crystal  space group  system  theory  mean transverse strain [%]
O3 Pu2  P-3m1  under uniaxial strain of +3.6% in the [11-20] direction  DFT-PBEsol  -1.410
Ge2As2Te5  P-3m1  +0.5% uniaxial strain along [0001]  r²SCAN+rVV10  -0.089
A-type Y$_2$O$_3$  P-3m1  under uniaxial strain of -2% in the [11-20] direction  hybrid DFT (HSE06)  1.002
Ba3 Ni1 O4  R-3c  under uniaxial strain of -1% in the [0001] direction  DFT (r2SCAN)  0.229